Crystal	Space group	Theory	Remark	Result	observed
SrTlAs	Pnma, orthorhombic	r2SCAN+rVV10	-	minimum optical vibrational frequency 32 1/cm; maximum phonon frequency ω_max at Γ (with NAC) 178 1/cm	-
silver bromide (AgBr)	P4/nmm, tetragonal	vdW-DF-cx	-	E_form -0.2 eV per atom	AgBr (Fm-3m): formation enthalpy -100.37 kJ/mol (298 K)
Ba2NiSi	Pmmn, orthorhombic	r2SCAN	the magnetic order is undecided	largest atom-resolved magnetic moment 0.12 Bohr magnetons; saturation magnetization 0.03 T; absolute spin polarisation at the Fermi level 4 %; min(E_non-FM) − E_FM 0.0 meV per magnetic atom	-
NaAlSiSe4	I222, orthorhombic	r2SCAN+rVV10	-	minimum optical vibrational frequency 40 1/cm; maximum phonon frequency ω_max at Γ (with NAC) 469 1/cm; vibrational frequency of sodium moving in phase with its own copies 100 1/cm	-
CsLaO2	R-3m, rhombohedral	r2SCAN	-	net magnetization 0.0 Bohr magnetons per atom	-
MgBeB2O5	P21/c, monoclinic	r2SCAN	-	net magnetization 0.0 Bohr magnetons per atom	-
Sr2AuSi3	Fmmm	r2SCAN, for the best-conducting or the mean polarisation	-	energy of the first plasmon for the polarisation of highest conductivity or averaged over polarisations 13.03 eV	-
Mg3CuZn5	P63/mcm, hexagonal	r2SCAN	-	E_form -0.2 eV per atom	-
Cs2OsWO8	I-42m, tetragonal	r2SCAN	-	cell volume per atom 21 Å3/atom	-
LiCuGa2Te4	I-4, tetragonal	HSE06	-	cell volume per atom 29 Å3/atom	-
SrNi2Ge2	I4/mmm, tetragonal	r2SCAN	-	mean absorption cross section per unit volume of a small sphere in water at wavelengths from 700 to 1350 nm 10.8 μm² per μm³; mean absorption cross section per unit volume of a small sphere in water at wavelengths from 400 to 700 nm 21.8 μm² per μm³	-
TlSnCl3	Cc	HSE06	-	calculated direct band gap 3.33 eV; calculated band gap in the presence of spin-orbit coupling 2.94 eV	-